Calculated properties

formula & symmetry & theory & result \\
\hline
thortveitite-type In2Ge2O7 & - & HSE06 with spin-orbit coupling where it matters, at 300 K & HSE06 electron DOS mass 0.28 m0 \\
Ta9O21(PO4) & #82 & DFT-r2SCAN & V/N 13.3 Å^3/atom \\